Calculated properties

| Crystal | Space group | System | Method | r$_{min}$(Zr–O), charge state q = +1 [Å] | Zr displacement from the ideal lattice site, charge state +1 [Å] |
|---|---|---|---|---|---|
| rhombohedral ZnInGaO$_{4}$ | R3m, rhombohedral | Zr on the Ga site ($\mathrm{Zr_{Ga}}$) | r²SCAN | 2.00 | 0.02 |